Computed values

crystal; space group; system; experiment; theory; remark; E_surf [J m-2]
MgZnO2(11-20) surface; P3m1, no. 156; 8.2 Å thick film; -; PBE; doubtful: it includes the strain energy of another functional's geometry; 1.31
corundum-type In2O3(0001) surface; R-3c, no. 167; 4.9 Å thick film; -; PBEsol; -; 1.25
HfMoSi; Pnma; (010) surface, 5.2 Å film; -; PBE; doubtful: it includes the strain energy of another functional's geometry; 2.72
Sr2HfZrO6(100) surface; I4/m, no. 87; 11.6 Å thick film; -; SevenNet-l3i5 (machine-learned potential); -; 1.08
W3Mo2(100) surface; C2/m, no. 12; 19.5 Å thick film; -; PBE; -; 3.36
VTaC2; P4/mmm; (110) surface, 8.7 Å film; -; PET-OMat-S (machine-learned potential); -; 1.07
wulfenite (PbMoO4); I41/a, no. 88; (001) slab, 9.2 Å thick film; -; RPBE; doubtful: it includes the strain energy of another functional's geometry; 0.18
AlAs(110) surface; -; 10.1 Å thick film; -; PBE+D3; doubtful: it includes the strain energy of another functional's geometry; 0.90
rutile TiO2; P42/mnm; (100) surface, 11.5 Å film; TiO2 (rutile, P42/mnm): mean surface energy = 2.2 J/m² (anhydrous surface); rigid-ion Morse (force field); -; 1.85
Mg; R-3m; (0001) surface, 13.1 Å film; Mg (P63/mmc): mean surface energy = 0.79 J/m²; LDA; -; 0.71
NiAs-type LaI(11-20) surface; -; 4.0 Å thick film; -; PBE; doubtful: the cell's symmetry or starting geometry may have kept it from a lower structure; 0.59
O3-NaCoO2(11-20) surface; R-3m, no. 166; 5.8 Å thick film; -; MACE-MPA-0 (machine-learned potential); -; 0.92
InGaS3(010) surface; Cm, no. 8; 5.8 Å thick film; -; PET-OMat-S (machine-learned potential); -; 0.36
MoB2; P63/mmc; (10-10) surface, 7.6 Å film; -; PET-OMAD-S (machine-learned potential); -; 3.11
HfTiGe2; Amm2; (010) surface, 7.6 Å film; -; PBEsol; -; 1.80
CaFCl(11-20) surface; P63/mmc, no. 194; 3.9 Å thick film; -; SevenNet-0 (machine-learned potential); -; 0.37